Relaxed structures from a DFT study of Sn on Si's site at the C core of the Frank partial of vacancy type in SiC (P63mc)

They can include metastable forms and reference structures, such as a clean host or a free molecule. Learned potentials proposed many of the starting structures, and made any amorphous part.

The defect in the dipole's cell (C360Si359Sn, charge -2), relaxed in r2SCAN:
720
Lattice="15.9459 -19.0004 0.0069 16.0182 19.0004 0.1043 0 0 12.3107" pbc="T T T"
C 14.196 -6.489 0.045
Si 24.799 -8.024 0.066
C 19.479 -6.542 0.061
Si 15.982 -5.927 0.058
Si 21.235 -5.854 0.066
C 16.028 -4.059 0.086
C 21.25 -3.995 0.078
C 10.71 -3.721 0.062
Si 17.794 -3.432 0.086
Si 12.551 -3.344 0.09
Si 22.99 -3.301 0.07
C 17.867 -1.563 0.109
Si 16.131 -0.933 0.126
Si 21.35 -0.897 0.099
C 16.113 0.931 0.143
C 21.239 0.92 0.133
Si 19.526 1.543 0.126
C 8.975 3.114 0.093
C 14.289 3.413 0.138
C 19.488 3.418 0.111
Si 10.751 3.804 0.132
Si 21.258 3.964 0.102
Si 16.033 4.055 0.122
C 10.702 5.649 0.104
Si 7.117 5.777 0.058
C 21.279 5.837 0.091
C 16.01 5.931 0.104
Si 12.467 6.397 0.105
Si 17.775 6.565 0.096
C 7.127 7.677 0.061
C 12.473 8.27 0.089
C 17.769 8.459 0.083
Si 10.663 8.7 0.082
Si 15.994 9.078 0.084
C 10.664 10.577 0.068
C 12.69 -1.523 0.165
Si 10.981 -0.875 0.217
Si 14.385 1.55 0.172
C 11.135 0.9 0.259
Sn 9.067 1.076 0.46
Si 6.324 0.189 1.255
C 7.992 -3.339 1.413
Si 4.448 -2.327 1.431
C 4.478 -0.373 1.363
C 16.79 -16.754 1.489
C 18.625 -14.2 1.526
C 13.242 -14.036 1.519
Si 15.035 -13.489 1.525
Si 20.41 -13.512 1.55
C 15.048 -11.569 1.547
C 9.735 -11.103 1.528
Si 13.289 -10.825 1.543
C 7.945 -8.398 1.508
Si 11.515 -8.154 1.543
C 6.161 -5.69 1.483
Si 7.967 -5.244 1.467
C 2.623 -2.911 1.46
Si 0.788 0.321 1.452
C 6.358 2.296 1.483
Si 2.667 2.877 1.48
C 20.405 -11.582 1.574
Si 18.61 -10.992 1.563
C 18.599 -9.093 1.578
C 13.269 -8.931 1.557
C 23.924 -8.733 1.603
Si 16.83 -8.454 1.574
Si 22.117 -8.293 1.593
C 16.843 -6.566 1.595
C 22.116 -6.43 1.603
C 11.52 -6.272 1.558
Si 18.609 -5.93 1.602
Si 13.339 -5.835 1.587
Si 23.865 -5.696 1.605
C 18.643 -4.061 1.621
C 13.397 -3.987 1.627
C 23.841 -3.883 1.609
Si 15.182 -3.417 1.63
Si 20.397 -3.395 1.62
Si 9.817 -3.038 1.608
Si 25.486 -2.948 1.607
C 29.112 -2.931 1.598
C 20.484 -1.543 1.637
Si 24.217 -1.064 1.602
Si 18.73 -0.931 1.648
C 30.903 -0.306 1.581
C 25.293 0.467 1.571
Si 27.189 0.527 1.589
C 27.379 2.522 1.606
Si 29.189 3.023 1.606
C 22.098 3.348 1.641
Si 8.029 3.403 1.638
Si 23.886 3.779 1.613
Si 18.645 4.047 1.65
C 8.018 5.287 1.631
C 23.938 5.639 1.617
C 13.373 5.849 1.647
C 18.641 5.928 1.636
Si 25.758 5.992 1.623
Si 9.782 6.128 1.64
Si 15.129 6.538 1.641
Si 20.422 6.491 1.629
C 9.799 8.004 1.625
Si 7.982 8.394 1.606
C 15.124 8.426 1.626
C 20.419 8.38 1.619
Si 23.995 8.708 1.619
Si 13.333 8.952 1.626
Si 18.658 9.067 1.619
C 13.32 10.85 1.612
C 18.641 10.967 1.607
Si 11.511 11.315 1.607
Si 22.201 11.399 1.606
Si 16.858 11.629 1.608
C 11.495 13.226 1.601
C 16.839 13.551 1.595
Si 13.216 14.098 1.599
Si 18.634 14.163 1.587
Si 14.971 16.757 1.582
C 15.273 -1.554 1.667
Si 13.548 -0.914 1.699
C 13.576 0.929 1.735
C 18.673 0.929 1.665
Si 22.193 1.479 1.68
Si 16.95 1.561 1.678
C 11.676 3.33 1.684
C 16.891 3.44 1.662
Si 13.411 3.995 1.674
C 9.933 -1.213 1.81
Si 11.843 1.512 1.778
C 8.708 -0.195 2.201
C 7.241 -0.626 2.652
Si 7.155 -2.558 2.914
Si 3.557 0.299 2.937
C 14.05 -16.692 3.036
Si 15.875 -16.1 3.034
Si 8.847 -7.862 3.047
C 8.832 -5.962 3.025
Si 5.303 -4.971 3.015
C 5.328 -3.033 2.98
C 1.719 -0.329 2.979
C 3.591 2.234 3.01
Si 5.407 2.91 3.033
C 15.921 -14.172 3.059
Si 17.716 -13.556 3.069
Si 12.386 -13.3 3.062
C 17.722 -11.635 3.095
C 12.39 -11.383 3.078
Si 15.945 -10.969 3.091
Si 21.262 -10.87 3.123
Si 10.639 -10.578 3.07
C 15.938 -9.073 3.108
C 21.25 -8.986 3.127
C 10.602 -8.683 3.076
Si 14.179 -8.367 3.102
Si 19.472 -8.426 3.122
Si 24.799 -8.024 3.144
C 14.196 -6.49 3.123
C 19.479 -6.542 3.139
C 24.8 -6.159 3.144
Si 15.982 -5.927 3.136
Si 21.236 -5.855 3.144
Si 10.661 -5.585 3.098
Si 26.519 -5.245 3.146
C 10.707 -3.723 3.144
Si 22.99 -3.301 3.148
C 26.491 -3.322 3.145
Si 28.159 -2.32 3.137
C 23.149 -1.417 3.148
C 28.083 -0.27 3.128
Si 29.962 0.353 3.125
Si 24.455 1.26 3.101
C 24.714 3.099 3.146
Si 26.545 3.316 3.149
C 5.386 4.879 3.083
C 7.124 7.681 3.149
C 10.665 10.576 3.147
C 21.303 10.835 3.147
C 15.974 10.98 3.15
Si 14.175 11.559 3.149
Si 19.536 11.573 3.144
C 14.147 13.497 3.139
C 19.521 13.492 3.129
Si 15.927 14.187 3.133
C 15.904 16.115 3.121
Si 17.723 16.745 3.104
C 16.029 -4.059 3.164
C 21.25 -3.996 3.156
Si 17.795 -3.433 3.164
Si 12.546 -3.339 3.168
C 17.867 -1.563 3.187
C 12.683 -1.512 3.241
Si 16.132 -0.932 3.204
Si 21.35 -0.897 3.177
C 16.117 0.932 3.225
C 21.239 0.92 3.211
Si 19.527 1.543 3.204
C 8.984 2.868 3.181
C 14.29 3.414 3.217
C 19.488 3.419 3.189
Si 10.734 3.753 3.213
Si 21.258 3.964 3.18
Si 16.033 4.056 3.201
C 26.611 5.248 3.16
C 10.688 5.614 3.182
Si 7.109 5.782 3.155
C 21.279 5.837 3.168
C 16.01 5.931 3.182
Si 23.08 6.312 3.158
Si 12.461 6.383 3.183
Si 17.775 6.565 3.174
C 23.078 8.194 3.157
C 12.469 8.261 3.167
C 17.769 8.46 3.161
Si 10.662 8.698 3.162
Si 21.323 8.94 3.156
Si 15.994 9.077 3.162
Si 10.972 -0.872 3.299
C 11.03 0.92 3.341
Si 14.391 1.552 3.256
Si 9.212 1.014 3.508
Si 6.336 0.202 4.316
C 4.483 -0.37 4.439
Si 7.969 -5.24 4.547
C 7.992 -3.334 4.492
C 2.623 -2.91 4.539
Si 4.448 -2.322 4.509
Si 0.786 0.321 4.531
C 16.789 -16.754 4.566
C 18.622 -14.2 4.604
C 13.242 -14.036 4.597
Si 15.035 -13.489 4.603
Si 20.406 -13.514 4.628
C 15.047 -11.569 4.625
C 9.734 -11.103 4.606
Si 18.609 -10.992 4.641
Si 13.289 -10.825 4.621
C 13.268 -8.932 4.634
C 7.945 -8.397 4.586
Si 11.515 -8.154 4.621
C 11.521 -6.272 4.636
C 6.162 -5.687 4.561
C 25.294 0.466 4.649
C 6.349 2.28 4.558
Si 2.665 2.876 4.558
C 20.403 -11.583 4.652
C 18.599 -9.093 4.656
C 23.926 -8.735 4.682
Si 16.83 -8.454 4.652
Si 22.119 -8.294 4.671
C 16.844 -6.566 4.672
C 22.117 -6.431 4.681
Si 18.61 -5.93 4.68
Si 13.339 -5.834 4.663
Si 23.865 -5.696 4.683
C 18.644 -4.062 4.699
C 13.396 -3.984 4.702
C 23.841 -3.883 4.686
Si 15.182 -3.416 4.707
Si 20.397 -3.395 4.698
Si 9.812 -3.018 4.681
Si 25.486 -2.948 4.685
C 29.112 -2.931 4.676
C 15.271 -1.553 4.743
C 20.484 -1.543 4.715
Si 24.217 -1.064 4.68
Si 18.731 -0.931 4.726
C 30.902 -0.307 4.659
Si 27.189 0.527 4.667
C 18.674 0.929 4.744
C 27.379 2.522 4.684
Si 29.189 3.023 4.684
Si 8.035 3.313 4.702
C 22.099 3.348 4.719
C 16.891 3.44 4.74
Si 23.886 3.779 4.691
Si 18.646 4.048 4.728
C 8.029 5.227 4.691
C 23.938 5.639 4.694
C 13.371 5.845 4.725
C 18.642 5.928 4.714
Si 25.758 5.992 4.701
Si 9.779 6.108 4.715
Si 15.128 6.537 4.719
Si 20.423 6.491 4.707
C 9.798 7.991 4.701
Si 7.984 8.392 4.685
C 15.123 8.424 4.704
C 20.419 8.38 4.697
Si 23.995 8.709 4.697
Si 13.331 8.948 4.703
Si 18.658 9.067 4.698
C 13.319 10.847 4.689
C 18.641 10.968 4.687
Si 11.511 11.314 4.685
Si 22.202 11.4 4.684
Si 16.858 11.629 4.686
C 11.495 13.226 4.679
C 16.84 13.551 4.674
Si 13.216 14.097 4.677
Si 18.635 14.164 4.665
Si 14.97 16.756 4.661
Si 13.546 -0.914 4.775
C 13.557 0.928 4.801
Si 22.195 1.479 4.758
Si 16.952 1.561 4.757
C 11.675 3.325 4.764
Si 13.409 3.993 4.751
C 9.938 -1.181 4.87
Si 11.821 1.509 4.857
C 8.749 -0.074 5.141
C 7.27 -0.569 5.7
Si 7.176 -2.522 5.987
Si 3.559 0.3 6.012
C 14.05 -16.692 6.114
Si 15.875 -16.1 6.112
C 15.92 -14.172 6.137
Si 17.715 -13.556 6.147
Si 12.386 -13.3 6.14
Si 10.639 -10.578 6.147
Si 8.848 -7.861 6.125
C 8.833 -5.96 6.102
Si 5.311 -4.959 6.093
C 5.342 -3.013 6.056
C 1.72 -0.328 6.056
C 3.589 2.235 6.087
Si 5.404 2.907 6.107
C 17.72 -11.635 6.173
C 12.39 -11.384 6.156
Si 15.945 -10.969 6.168
Si 21.266 -10.877 6.198
C 15.937 -9.073 6.185
C 21.253 -8.991 6.205
C 10.602 -8.684 6.153
Si 14.179 -8.367 6.179
Si 19.474 -8.428 6.2
Si 24.8 -8.024 6.221
C 14.197 -6.489 6.199
C 19.48 -6.543 6.217
C 24.801 -6.159 6.222
Si 15.982 -5.927 6.213
Si 21.236 -5.855 6.221
Si 10.661 -5.579 6.172
Si 26.519 -5.244 6.224
C 16.029 -4.058 6.24
C 21.251 -3.996 6.234
C 10.707 -3.713 6.215
Si 17.795 -3.432 6.241
Si 12.547 -3.337 6.244
Si 22.99 -3.301 6.226
C 26.491 -3.322 6.223
Si 28.159 -2.32 6.215
C 23.15 -1.417 6.226
C 28.083 -0.27 6.206
Si 29.961 0.353 6.203
Si 24.456 1.26 6.177
C 24.714 3.099 6.224
Si 26.545 3.316 6.226
C 5.386 4.874 6.157
C 26.611 5.249 6.238
Si 7.119 5.755 6.218
C 21.28 5.837 6.246
Si 23.08 6.312 6.235
C 7.129 7.662 6.217
C 23.078 8.194 6.235
C 12.469 8.259 6.245
C 17.768 8.459 6.239
Si 10.662 8.693 6.238
Si 21.324 8.941 6.234
Si 15.994 9.077 6.24
C 10.664 10.573 6.224
C 21.304 10.836 6.225
C 15.974 10.981 6.227
Si 14.175 11.558 6.226
Si 19.539 11.577 6.222
C 14.148 13.497 6.216
C 19.527 13.499 6.206
Si 15.927 14.187 6.211
C 15.904 16.115 6.199
Si 17.724 16.747 6.182
C 17.867 -1.563 6.263
C 12.685 -1.511 6.317
Si 16.131 -0.932 6.28
Si 21.35 -0.897 6.254
C 16.11 0.932 6.298
C 21.241 0.92 6.288
Si 19.529 1.543 6.281
Si 14.38 1.551 6.329
C 8.986 2.868 6.266
C 14.288 3.412 6.293
C 19.489 3.419 6.267
Si 10.733 3.751 6.294
Si 21.259 3.964 6.257
Si 16.032 4.055 6.278
C 10.689 5.611 6.26
C 16.009 5.931 6.259
Si 12.459 6.381 6.261
Si 17.775 6.565 6.252
Si 10.976 -0.869 6.373
C 11.037 0.921 6.425
Si 9.219 1.025 6.549
Si 6.349 0.222 7.375
C 4.489 -0.362 7.513
C 16.789 -16.754 7.644
C 6.165 -5.683 7.638
Si 7.971 -5.236 7.623
C 7.998 -3.328 7.565
C 2.628 -2.906 7.616
Si 4.455 -2.312 7.586
Si 0.787 0.321 7.608
C 6.349 2.286 7.635
Si 2.666 2.877 7.636
C 18.622 -14.2 7.681
C 13.242 -14.036 7.675
Si 15.035 -13.489 7.681
Si 20.407 -13.514 7.704
C 15.048 -11.569 7.703
C 20.403 -11.584 7.728
C 9.734 -11.103 7.684
Si 18.609 -10.993 7.717
Si 13.289 -10.824 7.698
C 18.599 -9.094 7.733
C 13.269 -8.931 7.711
Si 16.83 -8.454 7.729
C 7.945 -8.397 7.663
Si 22.119 -8.294 7.748
Si 11.515 -8.154 7.697
C 16.844 -6.566 7.75
C 11.521 -6.271 7.709
Si 13.34 -5.834 7.74
C 30.903 -0.306 7.737
C 25.293 0.467 7.727
Si 27.189 0.527 7.745
Si 18.638 14.168 7.742
Si 14.971 16.757 7.738
C 23.926 -8.735 7.756
C 22.117 -6.431 7.759
Si 18.61 -5.93 7.757
Si 23.865 -5.696 7.761
C 18.644 -4.062 7.776
C 13.397 -3.985 7.777
C 23.841 -3.883 7.764
Si 15.182 -3.416 7.784
Si 20.397 -3.395 7.775
Si 9.817 -3.017 7.757
Si 25.486 -2.948 7.763
C 29.112 -2.931 7.754
C 15.273 -1.553 7.82
C 20.484 -1.543 7.792
Si 24.217 -1.064 7.758
Si 18.73 -0.931 7.803
C 18.674 0.929 7.819
Si 22.194 1.479 7.836
Si 16.951 1.561 7.831
C 27.379 2.522 7.761
Si 29.189 3.023 7.762
Si 8.035 3.314 7.78
C 11.675 3.324 7.843
C 22.099 3.348 7.796
C 16.891 3.44 7.816
Si 23.886 3.779 7.768
Si 13.409 3.992 7.829
Si 18.646 4.048 7.805
C 8.03 5.227 7.767
C 23.938 5.639 7.772
C 13.371 5.845 7.802
C 18.642 5.928 7.791
Si 25.758 5.993 7.778
Si 9.779 6.107 7.791
Si 15.128 6.537 7.796
Si 20.423 6.491 7.784
C 9.798 7.991 7.778
Si 7.984 8.391 7.755
C 15.123 8.424 7.781
C 20.419 8.381 7.774
Si 23.995 8.709 7.774
Si 13.331 8.948 7.781
Si 18.659 9.068 7.775
C 13.319 10.847 7.767
C 18.642 10.97 7.763
Si 11.511 11.314 7.761
Si 22.203 11.403 7.762
Si 16.859 11.631 7.763
C 11.495 13.226 7.756
C 16.842 13.553 7.751
Si 13.216 14.098 7.754
C 9.946 -1.182 7.94
Si 13.549 -0.915 7.852
C 13.558 0.928 7.879
Si 11.821 1.507 7.941
C 8.755 -0.072 8.17
C 7.276 -0.57 8.75
C 5.346 -3.01 9.133
Si 7.181 -2.52 9.059
C 1.722 -0.327 9.133
Si 3.563 0.303 9.087
C 14.051 -16.692 9.192
Si 15.875 -16.1 9.19
C 15.921 -14.172 9.215
Si 17.716 -13.555 9.225
Si 12.386 -13.3 9.217
C 12.39 -11.383 9.234
Si 15.945 -10.969 9.246
Si 10.639 -10.577 9.225
C 10.603 -8.683 9.23
Si 8.848 -7.862 9.201
C 8.834 -5.962 9.177
Si 10.663 -5.583 9.246
Si 5.313 -4.957 9.171
C 3.592 2.237 9.166
Si 5.409 2.91 9.185
C 5.387 4.878 9.234
C 17.722 -11.635 9.251
Si 21.263 -10.871 9.273
C 15.938 -9.073 9.263
C 21.25 -8.987 9.282
Si 14.179 -8.367 9.256
Si 19.472 -8.426 9.277
Si 24.799 -8.025 9.298
C 14.196 -6.489 9.277
C 19.479 -6.542 9.294
C 24.8 -6.159 9.299
Si 15.982 -5.927 9.291
Si 21.236 -5.855 9.299
Si 26.519 -5.245 9.301
C 16.028 -4.059 9.318
C 21.25 -3.996 9.311
C 10.712 -3.721 9.287
Si 17.795 -3.433 9.319
Si 12.55 -3.34 9.32
Si 22.99 -3.301 9.303
C 26.491 -3.322 9.3
Si 28.159 -2.32 9.293
C 17.867 -1.563 9.341
C 23.149 -1.417 9.303
Si 21.35 -0.897 9.332
C 28.083 -0.27 9.284
Si 29.962 0.353 9.281
Si 24.455 1.26 9.256
C 8.984 2.865 9.346
C 24.714 3.099 9.301
Si 26.545 3.316 9.304
C 19.488 3.419 9.344
Si 21.258 3.964 9.335
C 26.611 5.249 9.316
C 10.689 5.613 9.337
Si 7.112 5.778 9.282
C 21.279 5.837 9.324
C 16.011 5.931 9.336
Si 23.08 6.312 9.313
Si 12.46 6.382 9.338
Si 17.776 6.565 9.329
C 7.125 7.678 9.286
C 23.078 8.194 9.312
C 12.469 8.261 9.323
C 17.769 8.46 9.316
Si 10.662 8.697 9.313
Si 21.324 8.941 9.311
Si 15.994 9.078 9.317
C 10.664 10.575 9.3
C 21.304 10.837 9.302
C 15.975 10.981 9.304
Si 14.175 11.559 9.303
Si 19.54 11.578 9.3
C 14.148 13.498 9.293
C 19.529 13.5 9.284
Si 15.928 14.188 9.288
C 15.906 16.116 9.276
Si 17.727 16.748 9.259
C 12.691 -1.514 9.393
Si 10.984 -0.875 9.447
Si 16.131 -0.932 9.358
C 16.116 0.931 9.373
C 21.239 0.92 9.366
Si 19.526 1.543 9.359
Si 14.39 1.551 9.402
C 14.291 3.413 9.369
Si 10.734 3.752 9.372
Si 16.034 4.056 9.355
C 11.031 0.917 9.505
Si 9.206 1.007 9.602
Si 6.351 0.208 10.444
C 8.003 -3.339 10.638
C 4.488 -0.361 10.592
C 16.79 -16.754 10.722
C 7.946 -8.397 10.74
C 6.164 -5.686 10.716
Si 7.972 -5.242 10.697
C 2.628 -2.907 10.693
Si 4.456 -2.314 10.663
Si 0.788 0.322 10.685
C 6.361 2.295 10.717
Si 2.667 2.877 10.714
C 18.625 -14.199 10.76
C 13.242 -14.036 10.752
Si 15.035 -13.489 10.758
Si 20.41 -13.513 10.781
C 15.048 -11.569 10.78
C 20.405 -11.582 10.806
C 9.735 -11.103 10.761
Si 18.61 -10.992 10.795
Si 13.289 -10.824 10.776
C 18.599 -9.093 10.811
C 13.269 -8.931 10.789
C 23.924 -8.733 10.834
Si 16.83 -8.454 10.807
Si 22.117 -8.293 10.826
Si 11.515 -8.154 10.775
C 16.843 -6.566 10.827
C 22.116 -6.43 10.836
C 11.52 -6.272 10.788
Si 18.609 -5.93 10.835
Si 13.34 -5.835 10.818
Si 23.865 -5.696 10.838
C 23.841 -3.883 10.842
Si 9.826 -3.035 10.829
Si 25.486 -2.948 10.84
C 29.113 -2.931 10.831
Si 24.216 -1.064 10.836
C 30.904 -0.306 10.814
C 25.293 0.466 10.804
Si 27.189 0.527 10.822
C 27.379 2.522 10.839
Si 29.189 3.024 10.839
Si 8.031 3.378 10.834
Si 23.886 3.779 10.846
C 8.02 5.275 10.825
C 23.938 5.639 10.85
Si 7.982 8.394 10.832
C 13.32 10.85 10.843
C 18.642 10.969 10.84
Si 11.511 11.315 10.839
Si 22.203 11.401 10.839
Si 16.859 11.63 10.84
C 11.495 13.226 10.833
C 16.841 13.553 10.828
Si 13.216 14.098 10.831
Si 18.638 14.167 10.82
Si 14.971 16.757 10.815
C 18.643 -4.061 10.854
C 13.397 -3.987 10.856
Si 15.182 -3.417 10.862
Si 20.397 -3.395 10.853
C 15.273 -1.554 10.898
C 20.484 -1.542 10.87
Si 13.548 -0.915 10.931
Si 18.73 -0.931 10.881
C 13.573 0.928 10.947
C 18.672 0.929 10.898
Si 22.194 1.479 10.913
Si 16.95 1.561 10.909
C 11.679 3.331 10.919
C 22.099 3.348 10.874
C 16.891 3.439 10.894
Si 13.412 3.995 10.905
Si 18.645 4.047 10.883
C 13.373 5.849 10.88
C 18.641 5.927 10.869
Si 25.758 5.993 10.856
Si 9.78 6.125 10.864
Si 15.13 6.539 10.873
Si 20.422 6.491 10.862
C 9.798 8.003 10.853
C 15.124 8.426 10.858
C 20.419 8.38 10.852
Si 23.995 8.709 10.852
Si 13.332 8.952 10.857
Si 18.659 9.068 10.852
C 9.958 -1.207 11.007
Si 11.839 1.512 11.01
C 8.735 -0.176 11.133
C 7.276 -0.63 11.797
Si 7.174 -2.549 12.131
Si 5.309 -4.965 12.248
C 5.339 -3.021 12.212
C 1.722 -0.328 12.211
Si 3.562 0.302 12.164
C 3.593 2.235 12.244
C 14.051 -16.692 12.269
Si 15.876 -16.1 12.267
C 15.921 -14.172 12.293
Si 17.717 -13.555 12.302
Si 12.386 -13.3 12.295
C 17.722 -11.635 12.328
C 12.39 -11.383 12.311
Si 15.945 -10.969 12.324
Si 10.639 -10.578 12.302
C 15.937 -9.073 12.34
C 10.603 -8.683 12.309
Si 14.179 -8.367 12.334
Si 8.848 -7.863 12.279
C 8.833 -5.963 12.256
Si 10.662 -5.584 12.328
Si 24.455 1.26 12.333
Si 5.41 2.909 12.262
C 5.391 4.878 12.314
Si 17.725 16.747 12.336
Si 21.264 -10.871 12.353
C 21.251 -8.987 12.36
Si 19.472 -8.426 12.355
C 24.8 -6.158 12.377
Si 26.519 -5.245 12.379
C 26.491 -3.322 12.378
Si 28.159 -2.32 12.37
C 23.149 -1.417 12.381
C 28.083 -0.27 12.361
Si 29.962 0.353 12.358
C 24.714 3.099 12.379
Si 26.545 3.316 12.382
C 26.611 5.249 12.393
Si 23.08 6.312 12.391
C 23.078 8.194 12.39
Si 21.324 8.94 12.389
C 21.303 10.835 12.379
C 15.974 10.981 12.382
Si 14.175 11.559 12.381
Si 19.538 11.575 12.377
C 14.147 13.497 12.371
C 19.525 13.496 12.361
Si 15.927 14.188 12.366
C 15.905 16.115 12.353
